[PBEsol on HSE06 geometries] Si(001)–Si₄O₅N₂ interface, Si dangling bond (backed by three Si, a model of the Pb1 centre) with added SH (charge 0; 0.4 Å into the Si from the interface; nearest its centre are S at 0.8 Å, H at 1.2 Å and Si at 1.5 Å) in a stack (remark: atoms' shifts narrowly missed their lab check; one small model of the interface): initial-state Si 2p binding energy shift due to the defect, for a single atom 1.5 Å from the defect centre = 0.39 eV, initial-state Si 2p binding energy shift due to the defect, for a single atom 2.5 Å from the defect centre = -0.07 eV, initial-state O 1s binding energy shift due to the defect, for a single atom 2.6 Å from the defect centre = 0.00 eV, initial-state Si 2p binding energy shift due to the defect, for a single atom 3.0 Å from the defect centre = 0.01 eV, initial-state O 1s binding energy shift due to the defect, for a single atom 3.1 Å from the defect centre = -0.03 eV, initial-state Si 2p binding energy shift due to the defect, for a single atom 3.2 Å from the defect centre = 0.03 eV
[LAK on r2SCAN geometries] amorphous InGaO_x (In/Ga = 2/1), O atom (bonded to 2 In and 2 Ga at 1.89 to 2.49 Å), quenched structure 6, no defects (remark: such values missed their lab check; a learned potential made the glass): C_Q(¹⁷O) = 3.23 MHz